Computed values

| Crystal | Symmetry | Case | Method | Remark | Result |
|---|---|---|---|---|---|
| Ba5Bi2OSe | P4/mmm | - | AK13 | - | computed band gap 1.65 eV |
| BaRuAs | P4/nmm | +2% biaxial strain in the (001) plane, other dimensions held | PBEsol | - | computed band gap 0.00 eV |
| tetragonal TaRh2Ru | P4/mmm | - | OFR2 | doubtful: it includes the strain energy of another functional's geometry | formation energy -0.47 eV/atom |
| monoclinic HfTaSe2Te2 | P2/m | - | rVV10 | - | formation energy -0.73 eV/atom |